| crystal | case | functional | remark | trap energy ET − EV for the +1/-1 transition, with respect to the Si0.5Ge0.5 valence band [eV] |
|---|---|---|---|---|
| F-decorated V_O near the interface of SiO2 on Si0.5Ge0.5(001) strained to match Si | 0.3 Å into the Si0.5Ge0.5 from interface 1 | HISS | one site in one model; the same calculation in HSE06 missed its lab check | 0.72 |